DFT results

aminated (001)-oriented monoclinic HfO₂ with surface densities of 3.8 nm⁻² for bridging NH₂ and 3.8 nm⁻² for bridging OH, F atom (bonded to Hf of the surface; accepting an H bond from N; one of 2 alike) of reacted XeF2 (split into Xe (with no bond to the surface) and 2 × F (on Hf)), coverage 0.95 × 10¹⁴ cm⁻² by HSE06 ΔSCF on r2SCAN+rVV10 geometries (remark: its lab check passed, but had no case like this; the surface is metastable, as it has a lower form; other products may be lower) -> binding energy Eb of the fluorine 1s level with respect to the vacuum level of the surface without adsorbates (calibrated to one measured line) 687.66 eV
bare wurtzite ZnO(10-10), F atom (in FN; bonded to N) of reacted NF3 (split into FN (on O) and 2 × F (on Zn)), coverage 0.75 per nm² by PBEsol ΔSCF on r2SCAN+rVV10 geometries (remark: its lab check passed, but had no case like this; other products may be lower; less sure, as electrons probably drifted into a level that the hole pulls down) -> binding energy Eb of the fluorine 1s level with respect to the vacuum level of the surface without adsorbates (calibrated to one measured line) 690.63 eV